Computed values

With r²SCAN+rVV10, we obtain for Au₂InGa₂Pb(0001) surface in R3m a specific surface energy of 0.54 J/m2. With DFT-PBE, we obtain for BaSb₂(111) surface in Cmcm a specific surface energy of 0.23 J/m2.